First-principles data

| Formula | System | Method | Remark | Result |
|---|---|---|---|---|
| hydrogen-doped TiO2 in the anatase (I41/amd) structure (H on 0.781% of O sites, 4.6×10²⁰ H atoms per cm³) | neutral dopants arranged periodically, fixed undoped r2SCAN cell, without spin-orbit interaction | LAK on r2SCAN geometries | not checked against measurements | Fermi velocity relative to that of the undoped band, corrected for supercell zone folding 0.94; spectral weight of the band crossing E_F after unfolding 97 %; site-projected band weight on H (Fermi surface) 0.0 %; projected weight of the undoped band on the atom to be replaced, at the Fermi surface 0.0 % |
| MgZnO2 (Pmc21) with Ga replacing 12.5% of the Zn atoms, i.e. 2.6×10²¹ Ga atoms per cm³ | neutral dopants arranged periodically in an ordered alloy, fixed undoped r2SCAN cell, without spin-orbit interaction | TASK on r2SCAN geometries | not checked against measurements | Fermi velocity relative to that of the undoped band, corrected for supercell zone folding 1; spectral weight of the band crossing E_F after unfolding 96 %; site-projected band weight on Ga (Fermi surface) 9.2 %; projected weight of the undoped band on the atom to be replaced, at the Fermi surface 4.3 % |
| SiGe (F-43m) with Be replacing 3.12% of the Ge atoms (7.3×10²⁰ cm⁻³) | neutral dopants arranged periodically in an ordered alloy, fixed undoped r2SCAN cell, without spin-orbit interaction | TASK on r2SCAN geometries | not checked against measurements | Fermi velocity relative to that of the undoped band, corrected for supercell zone folding 0.98; spectral weight of the band crossing E_F after unfolding 85 %; site-projected band weight on Be (Fermi surface) 4.7 %; projected weight of the undoped band on the atom to be replaced, at the Fermi surface 1.9 % |
| F-43m BAs with [Si_As] = 1.1×10²¹ cm⁻³ (3.12% of As sites) | neutral dopants arranged periodically, fixed undoped r2SCAN cell, without spin-orbit interaction | HSE06 on r2SCAN geometries | not checked against measurements | Fermi velocity relative to that of the undoped band, corrected for supercell zone folding 0.99; spectral weight of the band crossing E_F after unfolding 96 %; site-projected band weight on Si (Fermi surface) 3.0 %; projected weight of the undoped band on the atom to be replaced, at the Fermi surface 1.7 % |
| fluorine-doped rutile GeO2 (P42/mnm), 2.08% O-site substitution, 1.5×10²¹ cm⁻³ | neutral dopants arranged periodically, fixed undoped r2SCAN cell, without spin-orbit interaction | TASK on r2SCAN geometries | not checked against measurements | Fermi velocity relative to that of the undoped band, corrected for supercell zone folding 0.99; spectral weight of the band crossing E_F after unfolding 97 %; site-projected band weight on F (Fermi surface) 1.0 %; projected weight of the undoped band on the atom to be replaced, at the Fermi surface 0.9 % |
| crystalline InGaZnO4 (R3m) containing 7.7×10²⁰ cm⁻³ of substitutional Sc on 6.25% of the Zn positions | crystal with separate Ga and Zn layers, neutral dopants in a periodic supercell, undoped r2SCAN lattice parameters, without SOC | TASK on r2SCAN geometries | not checked against measurements | Fermi velocity relative to that of the undoped band, corrected for supercell zone folding 0.99; spectral weight of the band crossing E_F after unfolding 99 %; site-projected band weight on Sc (Fermi surface) 0.3 %; projected weight of the undoped band on the atom to be replaced, at the Fermi surface 0.5 % |
| GaP (F-43m) with O on 1.56% of the P sites (3.9×10²⁰ cm⁻³) | periodic array of neutral dopants, at the undoped r2SCAN lattice, no spin-orbit coupling | TASK on r2SCAN geometries | not checked against measurements | zone-folding-corrected conduction-band group velocity relative to the undoped band's, at the Fermi level that one electron per dopant would give 0.88; unfolded conduction-band spectral weight at the Fermi level expected for one electron per dopant 90 %; projection of the conduction band onto O atoms at the Fermi energy for one electron per dopant atom 1.0 %; projected weight of the undoped conduction band on the atom to be replaced, at the level one electron per dopant would reach 0.6 % |
| SiGe (F-43m) with Tl on 1.56% of the Si sites (3.7×10²⁰ cm⁻³) | ordered alloy, periodic array of neutral dopants, at the undoped r2SCAN lattice, no spin-orbit coupling | r2SCAN meta-GGA | not checked against measurements | Fermi velocity relative to that of the undoped band, corrected for supercell zone folding 0.90; spectral weight of the band crossing E_F after unfolding 72 %; site-projected band weight on Tl (Fermi surface) 6.7 %; projected weight of the undoped band on the atom to be replaced, at the Fermi surface 0.6 % |
| P-4m2 InAlP2 with 3.4×10²⁰ Cd atoms/cm³ occupying 3.12% of the In positions | neutral dopants arranged periodically in an ordered alloy, fixed undoped r2SCAN cell, without spin-orbit interaction | LAK on r2SCAN geometries | not checked against measurements; the mass is rough, as the band is strongly mixed | Fermi velocity relative to that of the undoped band, corrected for supercell zone folding 0.93 |
| MgZnO2 (Pmc21) with H replacing 6.25% of the O atoms, i.e. 2.6×10²¹ H atoms per cm³ | ordered alloy, periodic array of neutral dopants, site beside 2 Mg and 2 Zn, at the undoped r2SCAN lattice, site symmetry m, no spin-orbit coupling | LAK on r2SCAN geometries | not checked against measurements; another form is close in energy, and other methods may prefer it | Fermi velocity relative to that of the undoped band, corrected for supercell zone folding 0.83; spectral weight of the band crossing E_F after unfolding 78 %; site-projected band weight on H (Fermi surface) 1.4 %; projected weight of the undoped band on the atom to be replaced, at the Fermi surface 3.5 % |
| γ-InSe (R3m) with P on 6.25% of the Se sites (1.1×10²¹ cm⁻³) | bulk layered crystal, periodic array of neutral dopants, site beside 3 In (in its layer's lower half, along z), at the undoped r2SCAN+rVV10 lattice, site symmetry 3m, no spin-orbit coupling | TASK on r2SCAN+rVV10 geometries | not checked against measurements; another form is close in energy, and other methods may prefer it; the mass is rough, as the band is strongly mixed | Fermi velocity relative to that of the undoped band, corrected for supercell zone folding 1.01 |
| Zn2SnO4 (P4122) doped to 1.5×10²¹ cm⁻³ with In on the Zn sublattice (6.25% of sites) | neutral dopant in a periodic supercell, site coordinated by 6 O, undoped r2SCAN lattice parameters, site symmetry 2, without SOC | LAK on r2SCAN geometries | not checked against measurements; another form is close in energy, and other methods may prefer it | Fermi velocity relative to that of the undoped band, corrected for supercell zone folding 1; spectral weight of the band crossing E_F after unfolding 99 %; site-projected band weight on In (Fermi surface) 3.4 %; projected weight of the undoped band on the atom to be replaced, at the Fermi surface 1.1 % |
| crystalline InGaZnO4 (R3m) containing 7.7×10²⁰ cm⁻³ of substitutional La on 6.25% of the Ga positions | crystal with separate Ga and Zn layers, neutral dopants in a periodic supercell, undoped r2SCAN lattice parameters, without SOC | TASK on r2SCAN geometries | not checked against measurements | zone-folding-corrected conduction-band group velocity relative to the undoped band's, at the Fermi level that one electron per dopant would give 0.98; unfolded conduction-band spectral weight at the Fermi level expected for one electron per dopant 95 %; projection of the conduction band onto La atoms at the Fermi energy for one electron per dopant atom 0.8 %; projected weight of the undoped conduction band on the atom to be replaced, at the level one electron per dopant would reach 1.1 % |
| InN (space group P63mc) doped with 2.0×10²¹ cm⁻³ Se (6.25% of the N sublattice) | neutral dopants arranged periodically, fixed undoped r2SCAN cell, without spin-orbit interaction | LAK on r2SCAN geometries | not checked against measurements | Fermi velocity relative to that of the undoped band, corrected for supercell zone folding 0.99; spectral weight of the band crossing E_F after unfolding 88 %; site-projected band weight on Se (Fermi surface) 1.5 %; projected weight of the undoped band on the atom to be replaced, at the Fermi surface 3.7 % |
| 2H-WSe2 (P63/mmc) with S on 6.25% of the Se sites (2.0×10²¹ cm⁻³) | bulk layered crystal, periodic array of neutral dopants, at the undoped r2SCAN+rVV10 lattice, no spin-orbit coupling | r2SCAN on r2SCAN+rVV10 geometries | not checked against measurements | zone-folding-corrected conduction-band group velocity relative to the undoped band's, at the Fermi level that one electron per dopant would give 0.98; unfolded conduction-band spectral weight at the Fermi level expected for one electron per dopant 95 %; projection of the conduction band onto S atoms at the Fermi energy for one electron per dopant atom 1.7 %; projected weight of the undoped conduction band on the atom to be replaced, at the level one electron per dopant would reach 2.3 % |
| AlP (F-43m) with Be on 3.12% of the Al sites (7.6×10²⁰ cm⁻³) | periodic array of neutral dopants, at the undoped r2SCAN lattice, no spin-orbit coupling | TASK on r2SCAN geometries | not checked against measurements | Fermi velocity relative to that of the undoped band, corrected for supercell zone folding 0.99; spectral weight of the band crossing E_F after unfolding 95 %; site-projected band weight on Be (Fermi surface) 1.2 %; projected weight of the undoped band on the atom to be replaced, at the Fermi surface 0.5 % |
| MgZnO2 (Pmc21) with In replacing 12.5% of the Mg atoms, i.e. 2.6×10²¹ In atoms per cm³ | neutral dopants arranged periodically in an ordered alloy, fixed undoped r2SCAN cell, without spin-orbit interaction | TASK on r2SCAN geometries | not checked against measurements; the mass is rough, as the band is strongly mixed | Fermi velocity relative to that of the undoped band, corrected for supercell zone folding 0.86 |
| cubic SrTiO3 (Pm-3m) doped with La on 6.25% of the Sr sites (1.0×10²¹ cm⁻³) | neutral dopants arranged periodically, fixed undoped r2SCAN cell, without spin-orbit interaction | r2SCAN meta-GGA | not checked against measurements; forms that distort the whole host were lower | Fermi velocity relative to that of the undoped band, corrected for supercell zone folding 0.98; spectral weight of the band crossing E_F after unfolding 99 %; site-projected band weight on La (Fermi surface) 0.3 %; projected weight of the undoped band on the atom to be replaced, at the Fermi surface 0.1 % |
| 2H-MoSe2 (space group P63/mmc) with Si replacing 2.08% of the Se atoms (6.7×10²⁰ cm⁻³) | layered bulk crystal, periodic neutral dopants, pristine r2SCAN+rVV10 cell, no SOC | LAK on r2SCAN+rVV10 geometries | not checked against measurements | v_VB/v_VB,0 after unfolding, at the one-hole-per-dopant energy 0.82; unfolded valence-band spectral weight retained at the filling level for one hole per dopant atom 80 %; Si orbital weight in the valence band at E_F for one hole per dopant 0.9 %; share of the band on the replaced atom before doping, valence band, at the level that one hole per dopant would reach 0.5 % |
| 2H-WSe2 (space group P63/mmc) with Sb replacing 1% of the Se atoms (3.2×10²⁰ cm⁻³) | layered bulk crystal, periodic neutral dopants, pristine r2SCAN+rVV10 cell, no SOC | LAK on r2SCAN+rVV10 geometries | not checked against measurements | Fermi velocity relative to that of the undoped band, corrected for supercell zone folding 0.94; spectral weight of the band crossing E_F after unfolding 87 %; site-projected band weight on Sb (Fermi surface) 3.9 %; projected weight of the undoped band on the atom to be replaced, at the Fermi surface 0.3 % |
| cubic BN (F-43m) doped with Si on 3.12% of the N sites (2.7×10²¹ cm⁻³) | neutral dopants in a periodic supercell, lattice constants fixed at the undoped r2SCAN values, 3m site symmetry, without SOC | r2SCAN meta-GGA | not checked against measurements; another form is close in energy, and other methods may prefer it | v_VB/v_VB,0 after unfolding, at the one-hole-per-dopant energy 0.81; unfolded valence-band spectral weight retained at the filling level for one hole per dopant atom 66 %; Si orbital weight in the valence band at E_F for one hole per dopant 1.4 %; share of the band on the replaced atom before doping, valence band, at the level that one hole per dopant would reach 2.6 % |
| MgZnO2:Zr (Pmc2₁, No. 26) with Zr substituting for 3.12% of the Mg (6.6×10²⁰ cm⁻³) | neutral dopants arranged periodically in an ordered alloy, fixed undoped r2SCAN cell, without spin-orbit interaction | LAK on r2SCAN geometries | not checked against measurements | Fermi velocity relative to that of the undoped band, corrected for supercell zone folding 1; spectral weight of the band crossing E_F after unfolding 96 %; site-projected band weight on Zr (Fermi surface) 1.0 %; projected weight of the undoped band on the atom to be replaced, at the Fermi surface 0.3 % |
| InSb (F-43m) with C replacing 3.12% of the Sb atoms (4.5×10²⁰ cm⁻³) | neutral dopants in a periodic supercell, lattice constants fixed at the undoped r2SCAN+rVV10 values, without SOC | r2SCAN meta-GGA | not checked against measurements | Fermi velocity relative to that of the undoped band, corrected for supercell zone folding 0.96; spectral weight of the band crossing E_F after unfolding 93 %; site-projected band weight on C (Fermi surface) 0.8 %; projected weight of the undoped band on the atom to be replaced, at the Fermi surface 2.5 % |
| P-4m2 InAlP2 with 6.8×10²⁰ Zn atoms/cm³ occupying 6.25% of the In positions | neutral dopants arranged periodically in an ordered alloy, fixed undoped r2SCAN cell, without spin-orbit interaction | TASK on r2SCAN geometries | not checked against measurements | Fermi velocity relative to that of the undoped band, corrected for supercell zone folding 0.98; spectral weight of the band crossing E_F after unfolding 95 %; site-projected band weight on Zn (Fermi surface) 3.0 %; projected weight of the undoped band on the atom to be replaced, at the Fermi surface 1.0 % |
| F-43m GaAs with [Sn_As] = 1.4×10²¹ cm⁻³ (6.25% of As sites) | neutral dopants arranged periodically, fixed undoped r2SCAN cell, without spin-orbit interaction | HSE06 on r2SCAN geometries | not checked against measurements; the mass is rough, as the band is strongly mixed | Fermi velocity relative to that of the undoped band, corrected for supercell zone folding 1.04 |
| MgZnO2 (Pmc21) with Al replacing 12.5% of the Zn atoms, i.e. 2.6×10²¹ Al atoms per cm³ | neutral dopants arranged periodically in an ordered alloy, fixed undoped r2SCAN cell, without spin-orbit interaction | r2SCAN meta-GGA | not checked against measurements | Fermi velocity relative to that of the undoped band, corrected for supercell zone folding 0.99; spectral weight of the band crossing E_F after unfolding 97 %; site-projected band weight on Al (Fermi surface) 1.5 %; projected weight of the undoped band on the atom to be replaced, at the Fermi surface 3.9 % |
| Ge (Fd-3m) doped with 1.56 at.% substitutional Cd (6.8×10²⁰ cm⁻³) | periodically doped with neutral impurities, r2SCAN cell parameters from before doping, excluding SOC, CB edge read at the L point | LAK on r2SCAN geometries | not checked against measurements; the band is ill-defined at some k-points; the mass is rough, as the band is strongly mixed | Fermi velocity relative to that of the undoped band, corrected for supercell zone folding 0.92 |
| MgZnO2 (Pmc21) with Mo replacing 6.25% of the Zn atoms, i.e. 1.3×10²¹ Mo atoms per cm³ | ordered alloy, periodic array of neutral dopants, at the undoped r2SCAN lattice, site symmetry 1, no spin-orbit coupling | TASK on r2SCAN geometries | not checked against measurements; another form is close in energy, and other methods may prefer it | zone-folding-corrected conduction-band group velocity relative to the undoped band's, at the Fermi level that one electron per dopant would give 0.93; unfolded conduction-band spectral weight at the Fermi level expected for one electron per dopant 89 %; projection of the conduction band onto Mo atoms at the Fermi energy for one electron per dopant atom 8.9 %; projected weight of the undoped conduction band on the atom to be replaced, at the level one electron per dopant would reach 2.1 % |
| MgZnO2:Cl (Pmc2₁, No. 26) with Cl substituting for 1.56% of the O (6.6×10²⁰ cm⁻³) | ordered alloy, periodic array of neutral dopants, site beside 2 Mg and 2 Zn, at the undoped r2SCAN lattice, site symmetry m, no spin-orbit coupling | r2SCAN meta-GGA | not checked against measurements; another form is close in energy, and other methods may prefer it | Fermi velocity relative to that of the undoped band, corrected for supercell zone folding 0.99; spectral weight of the band crossing E_F after unfolding 98 %; site-projected band weight on Cl (Fermi surface) 0.8 %; projected weight of the undoped band on the atom to be replaced, at the Fermi surface 1.0 % |
| heavily V-doped ZnO (P6₃mc) at a doping level of 5.9×10²⁰ cm⁻³ (1.39% of Zn replaced) | neutral dopants arranged periodically, fixed undoped r2SCAN cell, without spin-orbit interaction | LAK on r2SCAN geometries | not checked against measurements | Fermi velocity relative to that of the undoped band, corrected for supercell zone folding 0.99; spectral weight of the band crossing E_F after unfolding 98 %; site-projected band weight on V (Fermi surface) 1.1 %; projected weight of the undoped band on the atom to be replaced, at the Fermi surface 0.7 % |
| diamond (Fd-3m) with Bi on 0.781% of the C sites (1.4×10²¹ cm⁻³) | periodic array of neutral dopants, at the undoped r2SCAN lattice, no spin-orbit coupling | HSE06 on r2SCAN geometries | not checked against measurements; its carriers are neither clearly free nor bound | zone-folding-corrected conduction-band group velocity relative to the undoped band's, at the Fermi level that one electron per dopant would give 1.03; unfolded conduction-band spectral weight at the Fermi level expected for one electron per dopant 76 %; projection of the conduction band onto Bi atoms at the Fermi energy for one electron per dopant atom 5.4 %; projected weight of the undoped conduction band on the atom to be replaced, at the level one electron per dopant would reach 0.8 % |
| cubic BN (F-43m) with O on 3.12% of the N sites (2.7×10²¹ cm⁻³) | periodic array of neutral dopants, at the undoped r2SCAN lattice, no spin-orbit coupling | LAK on r2SCAN geometries | not checked against measurements; the mass is rough, as the band is strongly mixed | Fermi velocity relative to that of the undoped band, corrected for supercell zone folding 0.96 |